{"compound": "Cu4O(SeO3)3", "space_group": "P-1", "method": "r2SCAN", "V/N [Å^3/atom]": 14.3}
{"compound": "Y10PtIn3", "space_group": "P63/mmc", "method": "r2SCAN", "V/N [Å^3/atom]": 29.3}
{"compound": "Rb2TlI3", "space_group": "C2/m", "method": "r2SCAN+rVV10", "V/N [Å^3/atom]": 46.4}
{"compound": "Rh4Pd2In2C", "space_group": "P4/mmm", "method": "r2SCAN", "V/N [Å^3/atom]": 14.6}
{"compound": "Ag6RhCl12", "space_group": "R-3", "method": "r2SCAN+rVV10", "V/N [Å^3/atom]": 22.3}
{"compound": "SrPdAs", "space_group": "I41md", "method": "r2SCAN", "V/N [Å^3/atom]": 23.4}
{"compound": "La2RuSi", "space_group": "R3m", "method": "r2SCAN+rVV10", "V/N [Å^3/atom]": 29.0}
{"compound": "Zr4Nb2Ga3C3", "space_group": "C2/c", "method": "r2SCAN", "V/N [Å^3/atom]": 16.0}
{"compound": "Rb6MgS4", "space_group": "P63mc", "method": "r2SCAN+rVV10", "V/N [Å^3/atom]": 32.7}
{"compound": "SrMnRhP2", "space_group": "I-4m2", "method": "r2SCAN", "V/N [Å^3/atom]": 18.5}
{"compound": "Sr4Mg3", "space_group": "P6/mmm", "method": "r2SCAN", "V/N [Å^3/atom]": 40.1}
{"compound": "Na2CaMnAl2(PO4)2(OH)2F4", "space_group": "P-1", "method": "r2SCAN+U", "V/N [Å^3/atom]": 10.4}